Ba5 I5 Sn1 [C2/m] / r2SCAN / signed spin polarisation of the current (majority +, minority −) 0.00 % / minimum directional plasma frequency 1.62 eV / free-carrier plasma frequency along the direction where it is highest 2.09 eV / ρλ 62.8 10⁻¹⁶ Ω m² / best-axis resistivity scaling figure of merit ρ0 × λ 51.0 10⁻¹⁶ Ω m² / ρλ figure of merit along the least favorable axis 75.9 10⁻¹⁶ Ω m²
Ti3B4 [Immm] / r2SCAN / signed spin polarisation of the current (majority +, minority −) 0.00 % / minimum directional plasma frequency 3.21 eV / free-carrier plasma frequency along the direction where it is highest 5.17 eV / ρλ 14.2 10⁻¹⁶ Ω m² / best-axis resistivity scaling figure of merit ρ0 × λ 8.6 10⁻¹⁶ Ω m² / ρλ figure of merit along the least favorable axis 21.4 10⁻¹⁶ Ω m²
Cu4 P3 Y1 [P4/nmm] / r2SCAN / signed spin polarisation of the current (majority +, minority −) 0.00 % / minimum directional plasma frequency 2.66 eV / free-carrier plasma frequency along the direction where it is highest 3.08 eV / ρλ 34.6 10⁻¹⁶ Ω m² / best-axis resistivity scaling figure of merit ρ0 × λ 32.6 10⁻¹⁶ Ω m² / ρλ figure of merit along the least favorable axis 39.5 10⁻¹⁶ Ω m²
Au1 In1 Mg1 [F-43m] / r2SCAN / signed spin polarisation of the current (majority +, minority −) 0.00 % / minimum directional plasma frequency 7.66 eV / free-carrier plasma frequency along the direction where it is highest 7.66 eV / ρλ 10.0 10⁻¹⁶ Ω m² / best-axis resistivity scaling figure of merit ρ0 × λ 10.0 10⁻¹⁶ Ω m² / ρλ figure of merit along the least favorable axis 10.0 10⁻¹⁶ Ω m²
Zr2Zn2Al [I4/mmm] / r2SCAN / signed spin polarisation of the current (majority +, minority −) 0.00 % / minimum directional plasma frequency 2.66 eV / free-carrier plasma frequency along the direction where it is highest 4.85 eV / ρλ 13.8 10⁻¹⁶ Ω m² / best-axis resistivity scaling figure of merit ρ0 × λ 10.5 10⁻¹⁶ Ω m² / ρλ figure of merit along the least favorable axis 37.0 10⁻¹⁶ Ω m²
Hf1 Li1 Se2 [P-3m1] / r2SCAN+rVV10 / signed spin polarisation of the current (majority +, minority −) 0.00 % / square root of the Fermi-surface average of v_F² 6.36 10⁵ m/s / minimum directional plasma frequency 1.86 eV / ρλ 17.3 10⁻¹⁶ Ω m² / best-axis resistivity scaling figure of merit ρ0 × λ 12.3 10⁻¹⁶ Ω m² / ρλ figure of merit along the least favorable axis 89.8 10⁻¹⁶ Ω m²
C1 N4 Sc5 [I4/m] / r2SCAN / signed spin polarisation of the current (majority +, minority −) 0.00 % / minimum directional plasma frequency 2.71 eV / free-carrier plasma frequency along the direction where it is highest 4.32 eV / ρλ 20.1 10⁻¹⁶ Ω m² / best-axis resistivity scaling figure of merit ρ0 × λ 11.6 10⁻¹⁶ Ω m² / ρλ figure of merit along the least favorable axis 31.9 10⁻¹⁶ Ω m²
Pt3Si2 [Cmcm] / r2SCAN / signed spin polarisation of the current (majority +, minority −) 0.00 % / minimum directional plasma frequency 4.34 eV / free-carrier plasma frequency along the direction where it is highest 7.19 eV / ρλ 13.0 10⁻¹⁶ Ω m² / best-axis resistivity scaling figure of merit ρ0 × λ 8.3 10⁻¹⁶ Ω m² / ρλ figure of merit along the least favorable axis 20.2 10⁻¹⁶ Ω m²
LuRu2P2 [I4/mmm] / r2SCAN / signed spin polarisation of the current (majority +, minority −) 0.00 % / minimum directional plasma frequency 3.81 eV / free-carrier plasma frequency along the direction where it is highest 5.36 eV / ρλ 15.9 10⁻¹⁶ Ω m² / best-axis resistivity scaling figure of merit ρ0 × λ 11.5 10⁻¹⁶ Ω m² / ρλ figure of merit along the least favorable axis 19.6 10⁻¹⁶ Ω m²
LaAgSi2 [Cmcm] / r2SCAN / signed spin polarisation of the current (majority +, minority −) 0.00 % / minimum directional plasma frequency 3.32 eV / free-carrier plasma frequency along the direction where it is highest 4.03 eV / ρλ 24.8 10⁻¹⁶ Ω m² / best-axis resistivity scaling figure of merit ρ0 × λ 21.5 10⁻¹⁶ Ω m² / ρλ figure of merit along the least favorable axis 27.4 10⁻¹⁶ Ω m²
ordered Hf0.5Zr0.5Pt3 [P6_3/mmc] / r2SCAN / signed spin polarisation of the current (majority +, minority −) 0.00 % / minimum directional plasma frequency 1.83 eV / free-carrier plasma frequency along the direction where it is highest 2.61 eV / ρλ 66.8 10⁻¹⁶ Ω m² / best-axis resistivity scaling figure of merit ρ0 × λ 42.5 10⁻¹⁶ Ω m² / ρλ figure of merit along the least favorable axis 93.6 10⁻¹⁶ Ω m²
Cd1 Ir1 Y4 [F-43m] / r2SCAN / signed spin polarisation of the current (majority +, minority −) 0.00 % / minimum directional plasma frequency 1.66 eV / free-carrier plasma frequency along the direction where it is highest 1.66 eV / ρλ 34.7 10⁻¹⁶ Ω m² / best-axis resistivity scaling figure of merit ρ0 × λ 34.7 10⁻¹⁶ Ω m² / ρλ figure of merit along the least favorable axis 34.7 10⁻¹⁶ Ω m²
Ca1 Ga4 Pt1 [Cmcm] / r2SCAN / signed spin polarisation of the current (majority +, minority −) 0.00 % / minimum directional plasma frequency 4.20 eV / free-carrier plasma frequency along the direction where it is highest 5.96 eV / ρλ 16.1 10⁻¹⁶ Ω m² / best-axis resistivity scaling figure of merit ρ0 × λ 11.9 10⁻¹⁶ Ω m² / ρλ figure of merit along the least favorable axis 22.0 10⁻¹⁶ Ω m²
ZrNiIr [Imma] / r2SCAN / signed spin polarisation of the current (majority +, minority −) 0.00 % / minimum directional plasma frequency 3.74 eV / free-carrier plasma frequency along the direction where it is highest 3.98 eV / ρλ 10.5 10⁻¹⁶ Ω m² / best-axis resistivity scaling figure of merit ρ0 × λ 9.7 10⁻¹⁶ Ω m² / ρλ figure of merit along the least favorable axis 11.5 10⁻¹⁶ Ω m²
O7 Sb3 Sr1 [Pnma] / r2SCAN / signed spin polarisation of the current (majority +, minority −) 0.00 % / minimum directional plasma frequency 0.28 eV / free-carrier plasma frequency along the direction where it is highest 0.51 eV / ρλ 428.2 10⁻¹⁶ Ω m² / best-axis resistivity scaling figure of merit ρ0 × λ 308.0 10⁻¹⁶ Ω m² / ρλ figure of merit along the least favorable axis 662.9 10⁻¹⁶ Ω m²
SnTa2Se4 [Imm2] / r2SCAN / signed spin polarisation of the current (majority +, minority −) 0.00 % / minimum directional plasma frequency 1.01 eV / free-carrier plasma frequency along the direction where it is highest 3.00 eV / ρλ 39.2 10⁻¹⁶ Ω m² / best-axis resistivity scaling figure of merit ρ0 × λ 21.2 10⁻¹⁶ Ω m² / ρλ figure of merit along the least favorable axis 147.1 10⁻¹⁶ Ω m²